{"compound": "AlB2-type TiB2", "space_group": "P6/mmm", "method": "M11-L", "calculated band gap Eg [eV]": 0.00, "experiment": "band gap 0 eV (a metal, no gap)"}
{"compound": "Y-Zn compound Y5Zn", "space_group": "P4/mmm", "method": "PBEsol", "ρ(300 K) [uOhm cm]": 66.1}
{"compound": "ordered AlP0.5Sb0.5", "space_group": "Pmn2_1", "method": "r2SCAN", "ρ_calc [g/cc]": 3.487, "average nearest-neighbour interatomic distance [angstrom]": 2.448, "lattice parameter a [angstrom]": 4.100, "b-axis lattice constant [angstrom]": 7.137, "c-axis length [angstrom]": 6.728, "average distance from the Al site to its 4 nearest neighbors [angstrom]": 2.526}
{"compound": "Ti-Ta-Nb compound TiTaNb2", "space_group": "F-43m", "system": "lattice parameters set to TiTaW2 values", "method": "r2SCAN", "electronic density of states near the Fermi level (within about 0.2 eV) [states/eV per atom]": 1.587, "average band velocity magnitude at EF [10⁵ m/s]": 4.565}
{"compound": "ruthenium nickel germanide RuNi3Ge2", "space_group": "P4mm", "method": "PBEsol", "electronic density of states near the Fermi level (within about 0.2 eV) [states/eV per atom]": 0.833, "elastic stiffness constant C11 [GPa]": 211.0, "elastic stiffness constant C12 [GPa]": 223.6, "elastic stiffness constant C13 [GPa]": 176.1, "elastic stiffness constant C33 [GPa]": 316.4, "elastic stiffness constant C44 [GPa]": 39.26}
{"compound": "In3NAs2", "space_group": "P3m1", "method": "HSE06", "electronic density of states near the Fermi level (within about 0.2 eV) [states/eV per atom]": 0.089}
{"compound": "La-Rh-Ga compound La2RhGa", "space_group": "P4/mmm", "method": "r2SCAN", "electronic density of states near the Fermi level (within about 0.2 eV) [states/eV per atom]": 0.760, "average band velocity magnitude at EF [10⁵ m/s]": 4.228, "direction-averaged Drude plasma frequency [eV]": 4.476, "Drude ħω_p (ab-plane component) [eV]": 4.202, "c-axis Drude plasma frequency [eV]": 4.981, "direction-averaged ρλ [10⁻¹⁶ Ω m²]": 12.49}
{"compound": "V3ZrC2N2", "space_group": "Pmmm", "method": "PET-OMAD-S (machine-learned potential)", "minimum optical phonon frequency ω_min at the Γ point (imaginary modes negative) [1/cm]": -173.2}
{"compound": "PtTe", "space_group": "R3m", "method": "optB88-vdW", "minimum optical phonon frequency ω_min at the Γ point (imaginary modes negative) [1/cm]": 73.10}
{"compound": "barium calcium tungsten oxide Ba2CaWO6", "space_group": "I4/m", "method": "PBEsol", "VRH shear modulus G [GPa]": 50.13, "isotropic Young's modulus in the Voigt–Reuss–Hill (VRH) scheme [GPa]": 132.4, "elastic stiffness constant C11 [GPa]": 198.6, "elastic stiffness constant C12 [GPa]": 85.07, "elastic stiffness constant C13 [GPa]": 76.00}
{"compound": "B3 BeSe", "system": "shear strain of +4.5% between the [001] and [110] directions", "method": "WC", "calculated minimum direct band gap [eV]": 3.795, "experiment": "unstrained BeSe (zincblende, F-43m): smallest direct gap 5.5 eV (direct gap at zone centre)"}
{"compound": "indium tin antimonide InSnSb", "space_group": "P3m1", "method": "r2SCAN", "Debye temperature (elastic) [K]": 201.8}
{"compound": "Ca2La4Sn2PN", "space_group": "I4/mmm", "method": "PBEsol", "electronic density of states near the Fermi level (within about 0.2 eV) [states/eV per atom]": 0.576}
{"compound": "Sr-Ag-In compound SrAg4In", "space_group": "F-43m", "method": "r2SCAN-L", "electronic density of states near the Fermi level (within about 0.2 eV) [states/eV per atom]": 0.445}
{"compound": "Si2Ge3C", "space_group": "Imm2", "method": "LDA", "bulk modulus B0 [GPa]": 107}
{"compound": "Ba3SrCd2S6", "space_group": "Cm", "method": "vdW-DF", "average electron effective mass [m₀]": 0.29}